{"formula": "TiMn2S6", "case": "neutral Mn vacancy in a sheet, 27-atom cell", "xc": "DFT-LDA", "E_vac − E_VBM [eV]": 5.75}
{"formula": "Co2WSi2 (cobalt tungsten silicide)", "sg": "I4/mmm", "case": "(100) surface, slab thickness = 7.0 Å", "xc": "r²SCAN+rVV10", "DOS near EF (about ±0.2 eV) [states/eV per atom]": 0.720}